Simulation summary

With GGA-PBEsol, we obtain for cubic BiScLi2 (Fm-3m) a density of 5.76 g/cm³ and a states at Fermi level of 0.98 per eV per atom. Calculations on monoclinic Hf3Ac2O9 (C2/m) with r²SCAN yield a density of 9.00 g/cm³ and a cohesive energy of 7.45 eV/atom.